compound  space group  theory  maximum local magnetic moment [μ_B]  saturation magnetisation μ_0M_s [T]  min(E_non-FM) − E_FM [meV per magnetic atom]
LiZnCoF6  P42nm  r²SCAN+U  3.14  0.00  -2